Simulation summary

BaIr2Si2 in I4/mmm was studied in r²SCAN, where its color coordinate L* equals 71, its CIELAB a* equals 6, its CIELAB yellow-blue coordinate b* equals 7 and its CIELAB chroma C* equals 9.
Mg15Al in P-6m2 was studied in r²SCAN, where its color coordinate L* equals 96, its CIELAB a* equals 0.00, its CIELAB yellow-blue coordinate b* equals 0.00 and its CIELAB chroma C* equals 0.00.
Within r²SCAN+rVV10, Sn3AsSe2 in I4/mmm is found to have a color coordinate L* of 86, a CIELAB a* of -2, a CIELAB yellow-blue coordinate b* of 2 and a CIELAB chroma C* of 3.
Within r²SCAN, AgCuSc2 in P4/mmm, #123 is found to have a color coordinate L* of 66, a CIELAB a* of 11, a CIELAB yellow-blue coordinate b* of 3 and a CIELAB chroma C* of 11.
ErNiBC in P4/nmm was studied in r²SCAN, where its color coordinate L* equals 75, its CIELAB a* equals 1, its CIELAB yellow-blue coordinate b* equals 1 and its CIELAB chroma C* equals 1.
Pt3MgSi in Cm, #8 was studied in r²SCAN, where its color coordinate L* equals 80, its CIELAB a* equals 0.00, its CIELAB yellow-blue coordinate b* equals 3 and its CIELAB chroma C* equals 3.
Within r²SCAN+rVV10, ScY2Se4 in Imma, #74 is found to have a color coordinate L* of 51, a CIELAB a* of -3, a CIELAB yellow-blue coordinate b* of -15 and a CIELAB chroma C* of 15.
Zn3Rh in I4/mmm, #139 was studied in r²SCAN, where its color coordinate L* equals 70, its CIELAB a* equals 1, its CIELAB yellow-blue coordinate b* equals -1 and its CIELAB chroma C* equals 1.
Within r²SCAN, Au2NbTa2 in I4/mmm, #139 is found to have a color coordinate L* of 77, a CIELAB a* of 0.00, a CIELAB yellow-blue coordinate b* of -3 and a CIELAB chroma C* of 3.
In2Rh4Mg2B in I4/mmm, #139 was studied in r²SCAN, where its color coordinate L* equals 75, its CIELAB a* equals -1, its CIELAB yellow-blue coordinate b* equals 5 and its CIELAB chroma C* equals 5.
Within r²SCAN, Cd2PtLi in Fm-3m, #225 is found to have a color coordinate L* of 89, a CIELAB a* of 1, a CIELAB yellow-blue coordinate b* of 19 and a CIELAB chroma C* of 19.
Within r²SCAN, Al4Cr2Zr in I4/mmm, #139 is found to have a color coordinate L* of 74, a CIELAB a* of 7, a CIELAB yellow-blue coordinate b* of -4 and a CIELAB chroma C* of 8.
ScMg2Ge in P4/mmm was studied in r²SCAN, where its color coordinate L* equals 77, its CIELAB a* equals -2, its CIELAB yellow-blue coordinate b* equals -4 and its CIELAB chroma C* equals 5.
Sr4AgAuN2 in Amm2 was studied in r²SCAN, where its color coordinate L* equals 71, its CIELAB a* equals 3, its CIELAB yellow-blue coordinate b* equals 5 and its CIELAB chroma C* equals 6.
Y6AsP3S2 in C2/m was studied in r²SCAN, where its color coordinate L* equals 56, its CIELAB a* equals 0.00, its CIELAB yellow-blue coordinate b* equals -9 and its CIELAB chroma C* equals 9.
Within r²SCAN, Sc3Ni8Ga in R3m is found to have a color coordinate L* of 80, a CIELAB a* of 3, a CIELAB yellow-blue coordinate b* of 3 and a CIELAB chroma C* of 4.